Calculated properties

Si28B6P4O75 glass (a borophosphosilicate with Si, B and P in the atomic proportions 14:3:2), one CH4 molecule, at the diffusion bottleneck of one supercell, ring containing 4 Si, 1 B, 2 P and 7 O, centred 1.94 Å from the nearest atom of the undistorted network, closest approach H···O 2.14 Å; rev-vdW-DF2 on r²SCAN+rVV10 geometries (remark: not checked against measurements; the glass is a bond-switching model); permeation energy barrier ΔE_perm (top of the easiest pathway through the glass, with the free gas as zero) 2.12 eV; activation energy for diffusion, from the most stable site to the top of the easiest path through the glass 2.39 eV
porous organosilicate glass (SiCOH) with two methyl groups to three Si (modelled as Si27C18O45H54), one triplet O2 molecule, at one cell's bottleneck, centred 3 Å from the nearest atom of the undisturbed glass, closest contact O to H 2.84 Å; rev-vdW-DF2 on r²SCAN+rVV10 geometries (remark: not checked against measurements; the glass is a bond-switching model; the search can miss sites where the gas takes an electron or reacts; a lower path may be missing; the top is approximate, as no saddle converged); permeation energy barrier ΔE_perm (top of the easiest pathway through the glass, with the free gas as zero) -0.12 eV; activation energy for diffusion, from the most stable site to the top of the easiest path through the glass 0.04 eV
organosilicate glass (SiCOH) with CH3/Si = 1 (Si22C22O33H66 model), one H2 molecule, closest guest–host pair H···H at 2.20 Å, in one cell's bottleneck centred 1.28 Å from the nearest atom of the glass without the guest; r²SCAN on r²SCAN+rVV10 geometries (remark: not checked against measurements; the glass is a bond-switching model); permeation energy barrier ΔE_perm (top of the easiest pathway through the glass, with the free gas as zero) 0.26 eV; activation energy for diffusion, from the most stable site to the top of the easiest path through the glass 0.29 eV
H-containing amorphous SiBCN (8 at.% H, simulated as Si28B24N54C8H10), one triplet O2 molecule, at the bottleneck of one simulation cell, centered 0.59 Å from the nearest atom of the unperturbed glass, shortest guest–host contact O···Si 1.92 Å; rev-vdW-DF2 on r²SCAN+rVV10 geometries (remark: not checked against measurements; the glass is a bond-switching model; bonds of the glass change; the search can miss sites where the gas takes an electron or reacts; for the intact gas, which may also react with the glass; the gas reacts beyond the saddle; counted from a lower form of the glass; the gas is partly an ion, which semilocal DFT favours; some of the gas's spin passes to the glass; another electronic state may be lower); permeation energy barrier ΔE_perm (top of the easiest pathway through the glass, with the free gas as zero) 2.09 eV; activation energy for diffusion, from the most stable site to the top of the easiest path through the glass 2.34 eV
amorphous Nb2O5, one Ar atom, at one cell's bottleneck, in a ring of 6 Nb and 6 O atoms, centred 2.04 Å from the nearest atom of the undisturbed glass, closest contact Ar to O 2.71 Å; r²SCAN+rVV10 (remark: not checked against measurements; a learned potential made the glass; bonds of the glass change); permeation energy barrier ΔE_perm (top of the easiest pathway through the glass, with the free gas as zero) 0.87 eV; activation energy for diffusion, from the most stable site to the top of the easiest path through the glass 1.16 eV; ZPE correction to the activation energy of permeation 0.03 eV
Si44N62H26 model of a-SiN:H with 20% hydrogen content, one Xe atom, at the migration bottleneck of one glass model, inside a ring with 6 Si, 5 N and 1 H members, centred 0.79 Å from the nearest atom before gas insertion, tightest contact 2.36 Å from guest Xe to host H; PBE0-D3(BJ) on r²SCAN+rVV10 geometries (remark: not checked against measurements; the glass is a bond-switching model; bonds of the glass change); permeation energy barrier ΔE_perm (top of the easiest pathway through the glass, with the free gas as zero) 6.29 eV; activation energy for diffusion, from the most stable site to the top of the easiest path through the glass 6.87 eV
SiO2 (amorphous, low density), one Cl2 molecule, at the bottleneck of one simulation cell, within a ring of 8 Si and 8 O, centered 2.86 Å from the nearest atom of the unperturbed glass, shortest contact Cl···O 2.93 Å; r²SCAN+rVV10 (remark: not checked against measurements; the glass is a bond-switching model); permeation energy barrier ΔE_perm (top of the easiest pathway through the glass, with the free gas as zero) -0.18 eV; activation energy for diffusion, from the most stable site to the top of the easiest path through the glass 0.36 eV; ZPE correction to the activation energy of permeation 0.02 eV
TiSi2O6 (amorphous), one H2 molecule, at the migration bottleneck of one glass model, inside a ring with 3 Ti, 4 Si and 7 O members, centred 2.05 Å from the nearest atom before gas insertion, tightest contact 2.15 Å from guest H to host O; PBE0-D3(BJ) on r²SCAN+rVV10 geometries (remark: not checked against measurements; a learned potential made the glass); permeation energy barrier ΔE_perm (top of the easiest pathway through the glass, with the free gas as zero) 0.32 eV; activation energy for diffusion, from the most stable site to the top of the easiest path through the glass 0.49 eV